formula; symmetry; case; functional; remark; result
MgSnO2; I4mm; +1% biaxial strain in the (100) plane, other dimensions held; rVV10; -; "energy difference ΔE with respect to the unstrained lattice 1.250 meV atom⁻¹; mean in-plane normal stress in the tension-positive convention 1.108 GPa"
alpha-ThSi2-type LaGe2; -; -; PET-MAD-S 1.6 (machine-learned potential); -; lowest optical phonon frequency at Γ (imaginary shown as negative) -29.83 1/cm
BaTiAs2; P63/mmc; -; MS2; -; DOS within ~0.2 eV of EF 0.243 states/eV per atom
TiNbMoSi; P4mm, No. 99; on the lattice of TiNbMoGa; r2SCAN meta-GGA; -; calculated VBM–CBM gap 0.00 eV
Ru4Cu3NiP4; P-43m, No. 215; -; HSE06 hybrid DFT; -; bulk modulus 218 GPa
MgGePAs; R3m, No. 160; -; PET-OMat-S (machine-learned potential); -; lowest optical phonon frequency at Γ (imaginary shown as negative) 70.34 1/cm
Sc2PdAg; P4/mmm; -; BEEF-vdW; -; lowest optical phonon frequency at Γ (imaginary shown as negative) 83.61 1/cm
GaAs; P42/mnm, No. 136; +3.6% biaxial strain in the (001) plane; PET-OMat-S (machine-learned potential); -; "energy difference ΔE with respect to the unstrained lattice 20.65 meV atom⁻¹; mean in-plane normal stress in the tension-positive convention 3.462 GPa"
Ca3YAl8; P3m1, No. 156; -; r2SCAN meta-GGA; -; intrinsic resistivity at 300 K 23.0 μΩ·cm
InPO4; F-43m, No. 216; -; DFT-LDA; -; low-frequency dielectric constant 3.9
ZnRhCuSi; F-43m, No. 216; -; DFT (PBEsol); without LO-TO splitting; ω_max(Γ) 259 1/cm
TaVIr2; I-4m2, No. 119; -; PBEsol+SOC; -; DOS within ~0.2 eV of EF 0.872 states/eV per atom
Ti2TaZrN4; I4/mmm, No. 139; -; mBEEF; -; cell volume per atom 10.4 Å³/atom
CuBi2VO6; C2/m, No. 12; on the lattice of CuBi2MnO6; r2SCAN meta-GGA; doubtful: a control may not isolate what it is meant to, or may not be quite as described; "average nearest-neighbour interatomic distance 1.962 Å; V-site bond length averaged over the 6 nearest neighbours 1.939 Å"
WRuCu2; Ama2, No. 40; -; SevenNet-l3i5 (machine-learned potential); -; bulk modulus 231 GPa
Ag3PtCu2Al2; Fmmm, No. 69; -; r2SCAN meta-GGA; doubtful: the cell and its end members may not have kept one structure; energy relative to the composition-weighted average of Pt2CuAl and Ag2CuAl in their P4/mmm forms 12.13 meV atom⁻¹